Calculated properties

Within r2SCAN, Mn2Rh3Pt4 (#12) is found to have an elastic constant (C11) of 360 GPa, an elastic constant (C12) of 177 GPa, an elastic constant (C13) of 138 GPa, an elastic constant (C22) of 318 GPa, an elastic constant (C23) of 183 GPa and an elastic constant (C33) of 343 GPa.
Sr8In2Ga (#12) was studied in r2SCAN, where its elastic constant (C46) equals 0.9 GPa.
Within r2SCAN+rVV10, C2HAgN4O2 (#14) is found to have an elastic constant (C44) of 13.3 GPa, an elastic constant (C55) of 6.4 GPa, an elastic constant (C66) of 5.4 GPa, an elastic constant (C15) of -0.4 GPa, an elastic constant (C25) of -2.7 GPa and an elastic constant (C35) of 8.6 GPa.
Within r2SCAN, LaFeSn (P4/nmm) is found to have an elastic constant (C11) of 112 GPa, an elastic constant (C12) of 34.5 GPa, an elastic constant (C13) of 38.2 GPa, an elastic constant (C33) of 102 GPa, an elastic constant (C44) of 20.8 GPa and an elastic constant (C66) of 47.4 GPa.